Computed values

HISS predicts that the fluorine-on-oxygen substitutional defect in amorphous indium-gallium-zinc oxide (In:Ga:Zn molar ratio of 1:1:4) (O site, host d(O–Zn) = 1.87, 1.92, 1.93 Å and d(O–In) = 2.24 Å, EF = E_CBM, μ = ½E(F₂) and ½E(O₂)) (remark: a learned potential made the glass; not checked against measurements; one site in one model) has a ΔEf (charge +1) of -0.25 eV and a ΔEf (charge -1) of 0.31 eV.